tetragonal CuAl2SbSe2 (I-4m2); r²SCAN; V/N 24.1 Å³/atom